hexagonal CdBaOS [P6₃mc] by HISS => electron band mass 0.28 m_0
tetragonal MoNb [P4/nmm] by r2SCAN+SOC => V/N 16.7 Å³/atom
InCu3O2 [Cmce] by r2SCAN+rVV10 => ΔEf -0.51 eV atom⁻¹
rhombohedral Pt₆Fe₇ [R-3m], (10-11) face, 12.2 Å film by r²SCAN => work function φ 4.78 eV
monoclinic Bi₅Sb₃S₁₂ [Pm] by r2SCAN+D3(BJ) => electron band mass 0.58 m_0
monoclinic Zn₂Y₃Si₄ [C2/m], (110) face, 11.3 Å film by optB88-vdW => DOS near EF (about ±0.2 eV) 0.445 states/eV per atom
tetragonal Al₂CuIrRu₂ [P4/mmm], (101) face, 8.4 Å film by LDA (remark: doubtful: it includes the strain energy of another functional's geometry) => surface formation energy 2.79 J/m^2
monoclinic Ti₂Hf₂S₅Se₃ [Pm], neutral S-site vacancy (VS) (site 2 of 5), 24-atom cell, from the pure elements by SevenNet-0+D3(BJ) (machine-learned potential) (remark: doubtful: the cell, or its vacuum, may be too small for this result) => E_form 2.71 eV
BiSb2Te4 [R-3m], sheet, 1 layer by LDA (remark: doubtful) => DOS near EF (about ±0.2 eV) 0.526 states/eV per atom
rhombohedral Zr₂Mg₃ [R-3m], substitutional Cd impurity at the Mg site (CdMg) (next to 9 Mg and 3 Zr), 8.33% Cd by LDA => DOS near EF (about ±0.4 eV) 0.770 states/eV per atom
tetragonal ReNa₂RbO₄ [I-4] by GGA-PBEsol => εs 8.3
In2BPAs2 [Imm2], neutral As-on-P antisite, 30-atom cell by HSEsol => DOS near EF (about ±0.4 eV) 0.020 states/eV per atom